crystal & symmetry & case & functional & surface energy [J/m²] \\
\hline
AgCaLaTe3 & P21/m, #11 & (010) surface, 10.8 Å thick film & DFT (PBEsol) & 0.71 \\